Calculated properties

1. GaRhV6 (Pm-3, cubic), neutral rhodium vacancy (Vac_Rh), 32 atoms per supercell, pure elements as reference: BLYP (remark: doubtful: it includes the strain energy of another functional's geometry) energy of formation 3.57 eV